Relaxed structures from a DFT study of Ru(C6H6)(chd) adsorbed on Al-terminated RuAl(100) precovered with 6.2 CH3 per nm²

They can include metastable forms and reference structures, such as a clean host or a free molecule. Learned potentials proposed many of the starting structures, and made any amorphous part.

A slab (Al72C22H44Ru55), relaxed in rev-vdW-DF2 with the first 72 atoms held:
193
Lattice="12.6974 0 0 0 12.6974 0 0 0 30" pbc="T T F"
Al 0 0 6
Al 4.233 0 6
Al 8.465 0 6
Al 2.116 2.116 6
Al 6.349 2.116 6
Al 10.581 2.116 6
Al 0 4.233 6
Al 4.233 4.233 6
Al 8.465 4.233 6
Al 2.116 6.349 6
Al 6.349 6.349 6
Al 10.581 6.349 6
Al 0 8.465 6
Al 4.233 8.465 6
Al 8.465 8.465 6
Al 2.116 10.581 6
Al 6.349 10.581 6
Al 10.581 10.581 6
Ru 2.116 0 7.496
Ru 6.349 0 7.496
Ru 10.581 0 7.496
Ru 0 2.116 7.496
Ru 4.233 2.116 7.496
Ru 8.465 2.116 7.496
Ru 2.116 4.233 7.496
Ru 6.349 4.233 7.496
Ru 10.581 4.233 7.496
Ru 0 6.349 7.496
Ru 4.233 6.349 7.496
Ru 8.465 6.349 7.496
Ru 2.116 8.465 7.496
Ru 6.349 8.465 7.496
Ru 10.581 8.465 7.496
Ru 0 10.581 7.496
Ru 4.233 10.581 7.496
Ru 8.465 10.581 7.496
Al 0 0 8.993
Al 4.233 0 8.993
Al 8.465 0 8.993
Al 2.116 2.116 8.993
Al 6.349 2.116 8.993
Al 10.581 2.116 8.993
Al 0 4.233 8.993
Al 4.233 4.233 8.993
Al 8.465 4.233 8.993
Al 2.116 6.349 8.993
Al 6.349 6.349 8.993
Al 10.581 6.349 8.993
Al 0 8.465 8.993
Al 4.233 8.465 8.993
Al 8.465 8.465 8.993
Al 2.116 10.581 8.993
Al 6.349 10.581 8.993
Al 10.581 10.581 8.993
Ru 2.116 0 10.489
Ru 6.349 0 10.489
Ru 10.581 0 10.489
Ru 0 2.116 10.489
Ru 4.233 2.116 10.489
Ru 8.465 2.116 10.489
Ru 2.116 4.233 10.489
Ru 6.349 4.233 10.489
Ru 10.581 4.233 10.489
Ru 0 6.349 10.489
Ru 4.233 6.349 10.489
Ru 8.465 6.349 10.489
Ru 2.116 8.465 10.489
Ru 6.349 8.465 10.489
Ru 10.581 8.465 10.489
Ru 0 10.581 10.489
Ru 4.233 10.581 10.489
Ru 8.465 10.581 10.489
Al 6.345 10.579 11.947
Al 0.002 0.005 11.956
Al 4.227 0.005 11.989
Al 8.469 0.007 11.986
Al 2.116 2.118 11.983
Al 6.349 2.114 11.958
Al 10.581 2.122 11.982
Al 0 4.231 11.96
Al 4.233 4.234 11.985
Al 8.466 4.235 11.986
Al 2.118 6.343 11.982
Al 10.579 6.343 11.982
Al 6.349 6.354 11.962
Al 0.002 8.462 11.953
Al 4.232 8.46 11.989
Al 8.468 8.458 11.988
Al 2.126 10.581 11.963
Al 10.571 10.58 11.958
Ru 0 10.585 13.446
Ru 2.155 0.028 13.547
Ru 6.349 0.003 13.466
Ru 10.544 0.033 13.538
Ru 0 2.112 13.471
Ru 4.182 2.12 13.539
Ru 8.515 2.119 13.54
Ru 2.171 4.23 13.528
Ru 6.35 4.233 13.452
Ru 10.528 4.231 13.532
Ru 0 6.347 13.466
Ru 4.183 6.349 13.543
Ru 8.516 6.35 13.546
Ru 2.159 8.433 13.544
Ru 10.543 8.432 13.542
Ru 6.351 8.462 13.479
Ru 4.22 10.581 13.508
Ru 8.47 10.582 13.497
Al 6.349 2.121 14.704
Al 0.001 4.231 14.7
Al 6.349 6.343 14.711
Al 0.002 8.464 14.709
Al 6.347 10.583 14.713
Al 10.586 10.585 14.746
Al -0.001 12.696 14.737
Al 2.102 10.58 14.772
Al 4.279 0.005 15.069
Al 8.422 0.002 15.065
Al 2.072 2.14 15.087
Al 10.625 2.139 15.088
Al 4.288 4.234 15.076
Al 8.412 4.233 15.077
Al 2.071 6.32 15.085
Al 10.628 6.322 15.089
Al 4.274 8.466 15.079
Al 8.432 8.471 15.078
C 1.825 2.119 17.07
C 10.871 2.097 17.072
C 4.548 4.234 17.06
C 8.164 4.227 17.062
C 1.837 6.254 17.07
C 10.862 6.278 17.076
C 4.476 8.549 17.073
C 8.294 8.598 17.073
C 4.487 12.646 17.058
C 8.241 12.611 17.055
H 1.409 9.055 17.281
H 11.572 9.172 17.334
H 5.04 0.824 17.439
H 1.271 1.217 17.384
H 11.446 1.203 17.372
H 1.239 2.986 17.421
H 11.437 2.973 17.434
H 7.583 3.349 17.393
H 5.122 3.35 17.39
H 5.115 5.12 17.393
H 7.608 5.119 17.402
H 1.452 5.267 17.382
H 11.299 5.317 17.4
H 1.108 6.995 17.436
H 11.55 7.062 17.435
H 5.099 9.408 17.38
H 7.615 9.41 17.382
H 5.04 11.751 17.391
H 7.61 11.765 17.376
H 7.784 0.828 17.47
H 4.974 7.645 17.466
H 7.902 7.669 17.523
H 9.22 12.496 17.544
H 2.777 2.125 17.62
H 9.919 2.073 17.62
H 3.6 4.23 17.615
H 9.117 4.212 17.61
H 2.776 6.418 17.619
H 9.915 6.401 17.621
H 3.52 8.636 17.612
H 9.268 8.793 17.553
H 3.512 12.64 17.567
C 0.9 9.88 17.784
C 12.17 9.948 17.822
C 1.65 10.83 18.542
H 2.737 10.742 18.586
H 10.416 10.983 18.602
C 11.506 10.972 18.552
C 0.997 11.856 19.272
C 12.272 11.898 19.317
H 0.264 6.318 19.646
Ru 0.207 9.83 19.883
H 1.585 12.565 19.858
H 11.766 12.657 19.915
H 10.981 7.745 20.047
H 2.342 7.18 20.174
C 11.935 7.991 20.527
C 0.232 6.845 20.613
C 1.627 7.37 20.99
C 1.578 8.862 21.264
H 12.57 6.107 21.355
H 2.555 9.339 21.404
C 11.891 8.979 21.568
H 2.025 6.842 21.877
H 10.969 9.422 21.95
C 0.479 9.447 21.978
H 0.589 10.27 22.688

A slab (Al72C22H44Ru55), relaxed in rev-vdW-DF2 with the first 72 atoms held:
193
Lattice="12.6974 0 0 0 12.6974 0 0 0 30" pbc="T T F"
Al 0 0 6
Al 4.233 0 6
Al 8.465 0 6
Al 2.116 2.116 6
Al 6.349 2.116 6
Al 10.581 2.116 6
Al 0 4.233 6
Al 4.233 4.233 6
Al 8.465 4.233 6
Al 2.116 6.349 6
Al 6.349 6.349 6
Al 10.581 6.349 6
Al 0 8.465 6
Al 4.233 8.465 6
Al 8.465 8.465 6
Al 2.116 10.581 6
Al 6.349 10.581 6
Al 10.581 10.581 6
Ru 2.116 0 7.496
Ru 6.349 0 7.496
Ru 10.581 0 7.496
Ru 0 2.116 7.496
Ru 4.233 2.116 7.496
Ru 8.465 2.116 7.496
Ru 2.116 4.233 7.496
Ru 6.349 4.233 7.496
Ru 10.581 4.233 7.496
Ru 0 6.349 7.496
Ru 4.233 6.349 7.496
Ru 8.465 6.349 7.496
Ru 2.116 8.465 7.496
Ru 6.349 8.465 7.496
Ru 10.581 8.465 7.496
Ru 0 10.581 7.496
Ru 4.233 10.581 7.496
Ru 8.465 10.581 7.496
Al 0 0 8.993
Al 4.233 0 8.993
Al 8.465 0 8.993
Al 2.116 2.116 8.993
Al 6.349 2.116 8.993
Al 10.581 2.116 8.993
Al 0 4.233 8.993
Al 4.233 4.233 8.993
Al 8.465 4.233 8.993
Al 2.116 6.349 8.993
Al 6.349 6.349 8.993
Al 10.581 6.349 8.993
Al 0 8.465 8.993
Al 4.233 8.465 8.993
Al 8.465 8.465 8.993
Al 2.116 10.581 8.993
Al 6.349 10.581 8.993
Al 10.581 10.581 8.993
Ru 2.116 0 10.489
Ru 6.349 0 10.489
Ru 10.581 0 10.489
Ru 0 2.116 10.489
Ru 4.233 2.116 10.489
Ru 8.465 2.116 10.489
Ru 2.116 4.233 10.489
Ru 6.349 4.233 10.489
Ru 10.581 4.233 10.489
Ru 0 6.349 10.489
Ru 4.233 6.349 10.489
Ru 8.465 6.349 10.489
Ru 2.116 8.465 10.489
Ru 6.349 8.465 10.489
Ru 10.581 8.465 10.489
Ru 0 10.581 10.489
Ru 4.233 10.581 10.489
Ru 8.465 10.581 10.489
Al 4.232 8.467 11.947
Al 8.468 0.001 11.981
Al 2.113 2.117 11.955
Al 6.355 2.115 11.955
Al 10.583 2.116 11.96
Al 4.23 4.243 11.96
Al 8.47 4.235 11.983
Al 12.694 4.232 11.983
Al 2.11 6.347 11.988
Al 6.355 6.343 11.988
Al 10.583 6.346 11.986
Al 0.004 8.464 11.96
Al 8.462 8.464 11.957
Al 2.109 10.588 11.989
Al 6.35 10.585 11.987
Al 10.581 10.579 11.984
Al 4.232 12.687 11.963
Al 12.694 12.695 11.983
Ru 4.238 2.118 13.442
Ru 10.581 8.46 13.449
Ru 0.004 2.112 13.472
Ru 8.462 2.118 13.469
Ru 2.083 4.275 13.549
Ru 6.377 4.269 13.54
Ru 10.584 4.284 13.53
Ru 0.001 6.298 13.546
Ru 4.231 6.342 13.5
Ru 8.467 6.301 13.543
Ru 2.112 8.472 13.47
Ru 6.352 8.462 13.466
Ru 4.229 10.594 13.508
Ru 8.462 10.63 13.534
Ru 12.692 10.63 13.545
Ru 10.578 12.641 13.526
Ru 2.086 12.66 13.549
Ru 6.38 12.658 13.544
Al 2.126 2.119 14.718
Al 6.347 2.115 14.734
Al 10.581 2.114 14.697
Al 4.233 8.467 14.71
Al 8.469 8.466 14.705
Al 12.691 8.465 14.708
Al 4.24 0.018 14.774
Al 4.23 4.222 14.762
Al 8.489 0.043 15.079
Al 12.666 0.042 15.089
Al 8.492 4.193 15.08
Al 12.676 4.18 15.09
Al 2.122 6.397 15.074
Al 6.345 6.388 15.067
Al 10.585 6.399 15.076
Al 6.345 10.535 15.066
Al 10.568 10.519 15.071
Al 2.113 10.551 15.08
C 10.482 10.209 17.048
C 12.513 0.196 17.08
C 8.488 0.307 17.06
H 2.224 1.545 17.075
C 12.632 3.896 17.074
C 8.467 3.967 17.066
C 6.214 6.522 17.059
C 10.608 6.64 17.063
C 2.236 6.688 17.055
C 6.245 10.288 17.053
C 2.174 10.415 17.081
H 7.772 1.097 17.335
H 2.752 7.638 17.275
H 5.514 9.508 17.329
H 9.658 9.518 17.302
H 9.474 0.634 17.431
H 11.636 0.808 17.357
H 0.572 3.05 17.379
H 9.303 3.339 17.422
H 7.536 3.463 17.376
H 11.612 3.643 17.409
H 5.304 7.064 17.373
H 9.692 7.14 17.42
H 11.457 7.27 17.381
H 11.407 9.742 17.429
H 3.139 10.02 17.443
C 3.193 1.81 17.517
H 6.172 5.522 17.518
H 1.241 6.758 17.527
H 7.074 7.047 17.508
H 1.39 9.739 17.464
H 7.214 9.973 17.478
H 12.375 11.907 17.545
H 3.919 12.43 17.502
H 0.678 0.655 17.584
H 8.517 4.922 17.608
H 10.69 5.688 17.605
H 2.797 5.903 17.586
H 10.319 11.13 17.624
H 5.949 11.208 17.581
H 2.013 11.386 17.575
H 8.217 12.095 17.616
C 4.148 0.774 17.745
H 0.251 4.778 17.652
H 2.659 3.904 17.778
C 3.431 3.15 17.93
C 5.324 1.103 18.489
C 4.596 3.446 18.693
H 6.03 0.317 18.756
C 5.568 2.431 18.926
H 4.755 4.456 19.073
H 6.463 2.653 19.509
Ru 3.56 1.728 19.666
H 0.715 1.722 19.816
H 1.095 11.974 19.929
C 1.549 1.322 20.404
H 3.124 11.203 20.727
C 1.416 12.56 20.804
C 2.223 2.251 21.264
C 3.793 0.433 21.388
H 1.903 3.285 21.406
C 2.75 12.028 21.355
H 4.811 0.102 21.62
H 0.61 12.46 21.555
C 3.448 1.762 21.809
H 4.11 2.402 22.396
H 2.622 11.608 22.371

A slab (Al72C22H44Ru55), relaxed in rev-vdW-DF2 with the first 72 atoms held:
193
Lattice="12.6974 0 0 0 12.6974 0 0 0 30" pbc="T T F"
Al 0 0 6
Al 4.233 0 6
Al 8.465 0 6
Al 2.116 2.116 6
Al 6.349 2.116 6
Al 10.581 2.116 6
Al 0 4.233 6
Al 4.233 4.233 6
Al 8.465 4.233 6
Al 2.116 6.349 6
Al 6.349 6.349 6
Al 10.581 6.349 6
Al 0 8.465 6
Al 4.233 8.465 6
Al 8.465 8.465 6
Al 2.116 10.581 6
Al 6.349 10.581 6
Al 10.581 10.581 6
Ru 2.116 0 7.496
Ru 6.349 0 7.496
Ru 10.581 0 7.496
Ru 0 2.116 7.496
Ru 4.233 2.116 7.496
Ru 8.465 2.116 7.496
Ru 2.116 4.233 7.496
Ru 6.349 4.233 7.496
Ru 10.581 4.233 7.496
Ru 0 6.349 7.496
Ru 4.233 6.349 7.496
Ru 8.465 6.349 7.496
Ru 2.116 8.465 7.496
Ru 6.349 8.465 7.496
Ru 10.581 8.465 7.496
Ru 0 10.581 7.496
Ru 4.233 10.581 7.496
Ru 8.465 10.581 7.496
Al 0 0 8.993
Al 4.233 0 8.993
Al 8.465 0 8.993
Al 2.116 2.116 8.993
Al 6.349 2.116 8.993
Al 10.581 2.116 8.993
Al 0 4.233 8.993
Al 4.233 4.233 8.993
Al 8.465 4.233 8.993
Al 2.116 6.349 8.993
Al 6.349 6.349 8.993
Al 10.581 6.349 8.993
Al 0 8.465 8.993
Al 4.233 8.465 8.993
Al 8.465 8.465 8.993
Al 2.116 10.581 8.993
Al 6.349 10.581 8.993
Al 10.581 10.581 8.993
Ru 2.116 0 10.489
Ru 6.349 0 10.489
Ru 10.581 0 10.489
Ru 0 2.116 10.489
Ru 4.233 2.116 10.489
Ru 8.465 2.116 10.489
Ru 2.116 4.233 10.489
Ru 6.349 4.233 10.489
Ru 10.581 4.233 10.489
Ru 0 6.349 10.489
Ru 4.233 6.349 10.489
Ru 8.465 6.349 10.489
Ru 2.116 8.465 10.489
Ru 6.349 8.465 10.489
Ru 10.581 8.465 10.489
Ru 0 10.581 10.489
Ru 4.233 10.581 10.489
Ru 8.465 10.581 10.489
Al 4.23 8.467 11.947
Al 8.466 0 11.982
Al 12.691 -0.001 11.981
Al 2.113 2.116 11.954
Al 6.355 2.115 11.955
Al 10.581 2.117 11.96
Al 4.231 4.243 11.959
Al 8.47 4.233 11.982
Al 12.693 4.234 11.983
Al 2.109 6.346 11.989
Al 6.355 6.345 11.987
Al 10.583 6.348 11.986
Al 0.005 8.464 11.961
Al 8.462 8.465 11.958
Al 2.111 10.582 11.988
Al 6.354 10.586 11.988
Al 10.582 10.58 11.985
Al 4.231 12.688 11.961
Ru 4.237 2.118 13.444
Ru 0 2.116 13.468
Ru 8.461 2.117 13.47
Ru 2.084 4.272 13.547
Ru 6.38 4.27 13.539
Ru 10.581 4.286 13.532
Ru 0 6.298 13.546
Ru 4.232 6.343 13.5
Ru 8.467 6.299 13.541
Ru 2.113 8.466 13.478
Ru 6.351 8.465 13.467
Ru 10.581 8.463 13.452
Ru 4.232 10.593 13.506
Ru 8.467 10.631 13.538
Ru 12.696 10.632 13.543
Ru 10.576 12.643 13.527
Ru 2.081 12.656 13.542
Ru 6.377 12.659 13.544
Al 2.119 2.113 14.713
Al 6.347 2.117 14.736
Al 10.58 2.115 14.699
Al 4.234 8.467 14.714
Al 8.469 8.465 14.705
Al 12.691 8.466 14.711
Al 4.23 0.014 14.762
Al 4.236 4.227 14.753
Al 8.486 0.044 15.085
Al 12.663 0.047 15.086
Al 8.489 4.189 15.086
Al 12.672 4.184 15.091
Al 2.121 6.388 15.078
Al 6.35 6.393 15.066
Al 10.582 6.402 15.078
Al 2.116 10.546 15.078
Al 6.352 10.537 15.069
Al 10.579 10.524 15.075
C 8.447 0.294 17.068
C 12.542 0.27 17.071
C 8.458 3.943 17.07
C 12.637 3.94 17.077
C 2.226 6.587 17.071
C 6.25 6.564 17.056
C 10.58 6.644 17.064
C 6.289 10.335 17.06
C 10.566 10.254 17.058
C 2.203 10.397 17.075
H 2.551 1.003 17.203
H 11.54 0.643 17.348
H 7.545 0.857 17.364
H 9.313 0.875 17.431
H 0.696 3.216 17.422
H 7.563 3.374 17.377
H 9.333 3.372 17.426
H 2.799 3.52 17.443
H 11.662 3.542 17.409
H 5.355 7.124 17.377
H 9.685 7.195 17.401
H 11.455 7.228 17.4
H 2.973 7.346 17.36
H 9.704 9.64 17.373
H 5.437 9.715 17.387
H 11.472 9.721 17.398
H 3.11 9.862 17.406
H 0.561 1.002 17.475
H 6.211 5.577 17.54
H 1.263 6.915 17.5
H 7.125 7.092 17.475
H 1.342 9.839 17.482
H 7.201 9.851 17.45
H 0.109 4.877 17.628
H 8.446 4.895 17.62
H 2.501 5.655 17.592
H 10.599 5.69 17.608
H 10.516 11.197 17.62
H 6.205 11.308 17.567
H 2.203 11.378 17.575
H 8.435 12.041 17.62
H 12.691 12.025 17.617
C 3.418 1.435 17.707
C 3.562 2.852 17.852
H 4.224 12.195 18.312
C 4.363 0.58 18.351
C 4.64 3.402 18.597
H 4.709 4.482 18.731
C 5.439 1.123 19.101
C 5.549 2.533 19.264
H 6.135 0.456 19.611
H 12.657 1.907 19.709
Ru 3.474 1.94 19.848
H 6.35 2.95 19.877
H 0.824 12.494 20.087
H 1.403 3.856 20.193
C 1.659 2.873 20.606
C 0.512 1.879 20.661
C 1.041 0.462 20.938
C 2.541 0.49 21.169
H 3.018 12.203 21.23
H 12.492 2.193 21.443
C 2.676 2.85 21.617
H 0.539 0.013 21.816
C 3.152 1.541 21.932
H 3.134 3.746 22.043
H 3.994 1.384 22.61

A slab (Al72C22H44Ru55), relaxed in rev-vdW-DF2 with the first 72 atoms held:
193
Lattice="12.6974 0 0 0 12.6974 0 0 0 30" pbc="T T F"
Al 0 0 6
Al 4.233 0 6
Al 8.465 0 6
Al 2.116 2.116 6
Al 6.349 2.116 6
Al 10.581 2.116 6
Al 0 4.233 6
Al 4.233 4.233 6
Al 8.465 4.233 6
Al 2.116 6.349 6
Al 6.349 6.349 6
Al 10.581 6.349 6
Al 0 8.465 6
Al 4.233 8.465 6
Al 8.465 8.465 6
Al 2.116 10.581 6
Al 6.349 10.581 6
Al 10.581 10.581 6
Ru 2.116 0 7.496
Ru 6.349 0 7.496
Ru 10.581 0 7.496
Ru 0 2.116 7.496
Ru 4.233 2.116 7.496
Ru 8.465 2.116 7.496
Ru 2.116 4.233 7.496
Ru 6.349 4.233 7.496
Ru 10.581 4.233 7.496
Ru 0 6.349 7.496
Ru 4.233 6.349 7.496
Ru 8.465 6.349 7.496
Ru 2.116 8.465 7.496
Ru 6.349 8.465 7.496
Ru 10.581 8.465 7.496
Ru 0 10.581 7.496
Ru 4.233 10.581 7.496
Ru 8.465 10.581 7.496
Al 0 0 8.993
Al 4.233 0 8.993
Al 8.465 0 8.993
Al 2.116 2.116 8.993
Al 6.349 2.116 8.993
Al 10.581 2.116 8.993
Al 0 4.233 8.993
Al 4.233 4.233 8.993
Al 8.465 4.233 8.993
Al 2.116 6.349 8.993
Al 6.349 6.349 8.993
Al 10.581 6.349 8.993
Al 0 8.465 8.993
Al 4.233 8.465 8.993
Al 8.465 8.465 8.993
Al 2.116 10.581 8.993
Al 6.349 10.581 8.993
Al 10.581 10.581 8.993
Ru 2.116 0 10.489
Ru 6.349 0 10.489
Ru 10.581 0 10.489
Ru 0 2.116 10.489
Ru 4.233 2.116 10.489
Ru 8.465 2.116 10.489
Ru 2.116 4.233 10.489
Ru 6.349 4.233 10.489
Ru 10.581 4.233 10.489
Ru 0 6.349 10.489
Ru 4.233 6.349 10.489
Ru 8.465 6.349 10.489
Ru 2.116 8.465 10.489
Ru 6.349 8.465 10.489
Ru 10.581 8.465 10.489
Ru 0 10.581 10.489
Ru 4.233 10.581 10.489
Ru 8.465 10.581 10.489
Al 4.23 8.467 11.947
Al 8.466 0 11.982
Al 2.113 2.116 11.953
Al 6.355 2.116 11.955
Al 10.581 2.116 11.96
Al 4.231 4.244 11.959
Al 8.47 4.233 11.982
Al 12.693 4.234 11.983
Al 2.11 6.346 11.99
Al 6.355 6.345 11.987
Al 10.583 6.348 11.986
Al 0.005 8.465 11.962
Al 8.462 8.465 11.958
Al 2.111 10.582 11.988
Al 6.354 10.586 11.988
Al 10.583 10.58 11.985
Al 4.231 12.688 11.961
Al 12.691 12.696 11.981
Ru 4.238 2.118 13.444
Ru 0 2.115 13.468
Ru 8.461 2.117 13.47
Ru 2.084 4.271 13.547
Ru 6.381 4.27 13.54
Ru 10.581 4.286 13.53
Ru 0.001 6.298 13.546
Ru 4.233 6.343 13.501
Ru 8.468 6.299 13.54
Ru 2.113 8.465 13.479
Ru 6.351 8.466 13.467
Ru 10.582 8.464 13.452
Ru -0.001 10.632 13.544
Ru 4.233 10.593 13.505
Ru 8.467 10.631 13.538
Ru 10.577 12.643 13.527
Ru 2.081 12.656 13.541
Ru 6.377 12.66 13.544
Al 2.119 2.113 14.712
Al 6.348 2.117 14.736
Al 10.58 2.115 14.699
Al 4.234 8.467 14.714
Al 8.469 8.465 14.704
Al 12.692 8.466 14.711
Al 4.23 0.015 14.762
Al 4.237 4.226 14.754
Al 8.488 0.044 15.084
Al 12.665 0.045 15.086
Al 8.49 4.189 15.085
Al 12.671 4.184 15.09
Al 2.121 6.386 15.078
Al 6.351 6.393 15.066
Al 10.582 6.402 15.077
Al 2.118 10.545 15.078
Al 6.352 10.537 15.069
Al 10.58 10.525 15.075
C 8.454 0.294 17.067
C 12.558 0.263 17.073
C 8.463 3.943 17.069
C 12.617 3.943 17.076
C 2.226 6.575 17.072
C 6.266 6.576 17.057
C 10.581 6.653 17.062
C 6.287 10.34 17.06
C 10.569 10.258 17.059
C 2.214 10.39 17.075
H 2.575 0.925 17.23
H 11.558 0.633 17.361
H 7.559 0.866 17.364
H 9.327 0.865 17.427
H 0.646 3.193 17.428
H 7.562 3.383 17.377
H 9.331 3.36 17.423
H 2.723 3.456 17.368
H 11.626 3.577 17.398
H 5.368 7.127 17.382
H 9.687 7.207 17.397
H 11.457 7.236 17.396
H 2.998 7.306 17.367
H 5.431 9.725 17.387
H 9.703 9.65 17.376
H 11.471 9.72 17.398
H 3.102 9.82 17.396
H 0.581 0.995 17.47
H 1.273 6.935 17.498
H 7.138 7.119 17.461
H 1.335 9.865 17.488
H 7.196 9.853 17.453
H 0.112 4.874 17.63
H 8.462 4.894 17.62
H 2.465 5.631 17.59
H 6.248 5.593 17.55
H 10.597 5.702 17.612
H 10.525 11.202 17.618
H 6.207 11.315 17.564
H 2.257 11.369 17.58
H 0.018 12.016 17.615
H 8.434 12.041 17.619
C 3.427 1.41 17.71
C 3.515 2.836 17.796
C 4.407 0.621 18.386
H 4.309 12.232 18.395
C 4.576 3.461 18.506
H 4.602 4.548 18.595
C 5.467 1.238 19.102
C 5.522 2.657 19.204
H 6.192 0.621 19.634
H 12.668 1.888 19.715
Ru 3.477 2.014 19.829
H 6.31 3.131 19.791
H 1.364 3.891 20.119
H 0.881 12.513 20.178
C 1.647 2.931 20.567
C 0.525 1.911 20.666
C 1.091 0.521 20.998
C 2.592 0.594 21.213
H 3.094 12.321 21.309
H 12.499 2.239 21.437
C 2.673 2.971 21.57
H 0.607 0.099 21.9
C 3.184 1.687 21.93
H 3.112 3.893 21.956
H 4.036 1.577 22.604

A slab (Al72C22H44Ru55), relaxed in rev-vdW-DF2 with the first 72 atoms held:
193
Lattice="12.6974 0 0 0 12.6974 0 0 0 30" pbc="T T F"
Al 0 0 6
Al 4.233 0 6
Al 8.465 0 6
Al 2.116 2.116 6
Al 6.349 2.116 6
Al 10.581 2.116 6
Al 0 4.233 6
Al 4.233 4.233 6
Al 8.465 4.233 6
Al 2.116 6.349 6
Al 6.349 6.349 6
Al 10.581 6.349 6
Al 0 8.465 6
Al 4.233 8.465 6
Al 8.465 8.465 6
Al 2.116 10.581 6
Al 6.349 10.581 6
Al 10.581 10.581 6
Ru 2.116 0 7.496
Ru 6.349 0 7.496
Ru 10.581 0 7.496
Ru 0 2.116 7.496
Ru 4.233 2.116 7.496
Ru 8.465 2.116 7.496
Ru 2.116 4.233 7.496
Ru 6.349 4.233 7.496
Ru 10.581 4.233 7.496
Ru 0 6.349 7.496
Ru 4.233 6.349 7.496
Ru 8.465 6.349 7.496
Ru 2.116 8.465 7.496
Ru 6.349 8.465 7.496
Ru 10.581 8.465 7.496
Ru 0 10.581 7.496
Ru 4.233 10.581 7.496
Ru 8.465 10.581 7.496
Al 0 0 8.993
Al 4.233 0 8.993
Al 8.465 0 8.993
Al 2.116 2.116 8.993
Al 6.349 2.116 8.993
Al 10.581 2.116 8.993
Al 0 4.233 8.993
Al 4.233 4.233 8.993
Al 8.465 4.233 8.993
Al 2.116 6.349 8.993
Al 6.349 6.349 8.993
Al 10.581 6.349 8.993
Al 0 8.465 8.993
Al 4.233 8.465 8.993
Al 8.465 8.465 8.993
Al 2.116 10.581 8.993
Al 6.349 10.581 8.993
Al 10.581 10.581 8.993
Ru 2.116 0 10.489
Ru 6.349 0 10.489
Ru 10.581 0 10.489
Ru 0 2.116 10.489
Ru 4.233 2.116 10.489
Ru 8.465 2.116 10.489
Ru 2.116 4.233 10.489
Ru 6.349 4.233 10.489
Ru 10.581 4.233 10.489
Ru 0 6.349 10.489
Ru 4.233 6.349 10.489
Ru 8.465 6.349 10.489
Ru 2.116 8.465 10.489
Ru 6.349 8.465 10.489
Ru 10.581 8.465 10.489
Ru 0 10.581 10.489
Ru 4.233 10.581 10.489
Ru 8.465 10.581 10.489
Al 0 0.002 11.947
Al 4.229 0.006 11.967
Al 2.13 2.123 12.003
Al 6.341 2.116 11.976
Al 10.583 2.114 11.985
Al 0.018 4.224 11.953
Al 4.226 4.236 11.978
Al 8.461 4.241 11.956
Al 2.109 6.349 11.987
Al 6.34 6.341 11.964
Al 10.576 6.357 11.98
Al 4.237 8.46 11.981
Al 8.468 8.469 11.975
Al 12.695 8.469 11.963
Al 2.117 10.576 11.984
Al 6.348 10.588 11.965
Al 10.58 10.571 11.992
Al 8.47 12.682 11.955
Ru 2.123 0 13.493
Ru 6.349 0.034 13.478
Ru 10.579 0 13.5
Ru 0.001 2.116 13.489
Ru 8.477 2.116 13.491
Ru 2.168 4.234 13.541
Ru 6.315 4.195 13.488
Ru 10.583 4.228 13.492
Ru 12.683 6.347 13.453
Ru 4.171 6.352 13.528
Ru 8.501 6.383 13.507
Ru 2.165 8.469 13.536
Ru 6.35 8.464 13.482
Ru 4.191 10.548 13.539
Ru 8.504 10.538 13.539
Ru -0.001 10.579 13.477
Ru 4.236 2.163 13.568
Ru 10.536 8.459 13.563
Al 0.003 0 14.723
Al 0.024 4.234 14.718
Al 8.447 4.252 14.721
Al 6.339 6.329 14.702
Al 0.004 8.459 14.714
Al 6.346 10.6 14.72
Al 8.464 12.679 14.738
Al 4.236 0.006 14.75
Al 2.106 2.106 15.072
Al 6.38 2.117 15.061
Al 10.582 2.124 15.056
Al 4.247 4.275 15.106
Al 10.612 6.324 15.065
Al 2.038 6.368 15.068
Al 4.276 8.438 15.086
Al 8.421 8.448 15.099
Al 2.076 10.586 15.072
Al 10.622 10.584 15.077
C 6.752 2.156 17.021
C 10.704 6.084 17.05
C 1.618 6.463 17.03
C 1.978 1.977 17.067
C 10.605 2.131 17.057
C 4.402 4.404 17.093
C 8.218 8.306 17.083
C 4.506 8.374 17.067
C 1.882 10.71 17.063
C 10.76 10.701 17.073
H 0.811 7.196 17.216
H 7.639 1.546 17.258
H 6.981 3.186 17.349
H 11.41 5.281 17.322
H 7.783 7.325 17.35
H 1.146 1.322 17.381
H 5.331 4.929 17.383
H 1.248 5.498 17.421
H 4.764 7.351 17.394
H 5.328 9.027 17.401
H 1.191 11.52 17.353
H 11.342 11.584 17.391
H 10.33 1.147 17.477
H 2.901 1.558 17.505
H 11.604 2.381 17.456
H 9.898 2.868 17.476
H 1.817 2.958 17.546
H 3.564 4.957 17.537
H 9.723 5.8 17.466
H 7.54 9.067 17.502
H 1.479 9.777 17.496
H 11.264 9.817 17.503
H 5.02 11.226 17.514
H 7.544 11.186 17.532
H 4.433 3.416 17.572
H 11.028 6.991 17.586
H 9.172 8.389 17.624
H 3.606 8.674 17.622
H 9.774 10.769 17.562
H 2.838 10.909 17.573
H 5.931 1.793 17.657
H 2.472 6.763 17.653
C 6.995 11.706 18.324
C 5.573 11.753 18.296
C 4.864 12.396 19.345
H 8.802 12.332 19.383
H 3.772 12.369 19.355
C 7.711 12.367 19.359
H 6.189 8.142 19.508
H 3.992 9.179 20.182
Ru 6.249 10.905 20.255
C 5.565 0.325 20.409
C 6.993 0.292 20.41
C 6.095 8.769 20.396
H 8.254 8.947 20.814
C 4.856 9.341 20.836
C 7.241 9.216 21.122
H 7.538 0.727 21.248
H 5.023 0.803 21.224
C 6.944 10.151 22.169
C 4.536 9.443 22.317
H 3.702 10.148 22.456
H 7.801 10.663 22.621
H 4.175 8.464 22.686
C 5.773 9.906 23.106
H 5.555 10.833 23.659
H 6.06 9.156 23.867
